Calculated properties

r2SCAN gives Ti4CoAl3 (Cm) (-0.5% biaxial strain in the (001) plane) a V/N of 15.3 Å³ per atom.
HSE06 gives Pb7 Se3 Te4 (R-3m, no. 166) (+0.8% uniaxial strain along [0001]) a computed minimum vertical band gap of 1.041 eV.